Calculated properties

MgO in Fm-3m, F on O's site next to F on O's site, charge +1, spin 1/2, about D2h symmetry, nucleus: Mg with 5 O at 2.04 to 2.10 Å and 1 F at 2.19 Å, 3.09 Å from the atom with the most spin, mean of 4 alike | DD-PBE0 on HSE06 geometries (remark: this charge is never the stable one) | e²qQ/h for ²⁵Mg 5.14 MHz | Voronoi spin population of the atom 0.020 electrons